Computed values

a free-standing (110) film of 8 cation layers cut from monoclinic (P21/c) HfO2, at +3% biaxial strain, bare; one-shot HSE06 on r²SCAN+rVV10 orbitals and geometries (remark: not checked against measurements; the k-mesh can miss a band edge); ionisation potential averaged over the two faces 6.94 eV; E$_{ea}$ averaged over the two sides 1.62 eV; calculated E$_{gap}$ (counting any surface states) 5.3 eV
free-standing (100) slab of polar orthorhombic (Pca21) ZrO$_2$ with 6 cation layers, polar c axis, 2 O adsorbed as peroxide per 26 Å² cell on each surface; r²SCAN+rVV10 (remark: not checked against measurements; the k-mesh can miss a band edge); ionisation potential averaged over the two faces 7.94 eV; E$_{ea}$ averaged over the two sides 4.57 eV; calculated E$_{gap}$ (counting any surface states) 3.4 eV
a free-standing (001) film of 8 cation layers cut from tetragonal (P42/nmc) Hf0.5Zr0.5O2, indexed on a 3.6 × 3.6 × 5.2 Å cell, Hf and Zr in alternate planes, bare; HSE06 on r²SCAN+rVV10 geometries (remark: not checked against measurements; the k-mesh can miss a band edge); ionisation potential averaged over the two faces 8.34 eV; E$_{ea}$ averaged over the two sides 3.16 eV; calculated E$_{gap}$ (counting any surface states) 5.2 eV